| formula | system | functional | remark | trap energy ET − Ev in Si0.5Ge0.5 band-edge reference, vertical transition -1 → -2 [eV] | lattice relaxation energy following the vertical -1 → -2 transition [eV] | trap energy ET − Ev in Si0.5Ge0.5 band-edge reference, vertical transition -2 → -1 [eV] | lattice relaxation energy following the vertical -2 → -1 transition [eV] | mass-weighted displacement ΔQ between charge states -1 and -2 [amu^½ Å] |
|---|---|---|---|---|---|---|---|---|
| Si vacancy near the interface of coherently strained Si0.5Ge0.5 on a Si(001) substrate | 3.5 Å deep in Si0.5Ge0.5 from interface 1, site coordinated by 2 Ge and 2 Si | HSE | one site in one model; this method missed its lab check; includes rebonding | 0.77 | 0.26 | 0.21 | 0.30 | 9.8 |